Compound & Symmetry & Case & Method & Ionization energy [eV] \\
\hline
Cl$_4$GaLi (100) surface & P2$_1$/c & Cl-terminated, with Li beneath, from the bulk band edges & r2SCAN & 8.19 \\